First-principles data

DFT (LDA) gives I substituting for Te in Hg3ZnTe4 (P-43m) (1 in 16) (remark: doubtful: it includes the strain energy of another functional's geometry) a substitutional energy of 0.18 eV. PBE+D3(BJ) gives O-site N (next to 3 Sn) in HfSnO<sub>4</sub> (P-3m1) (substitution level 1/16) a substitutional energy of 4.58 eV.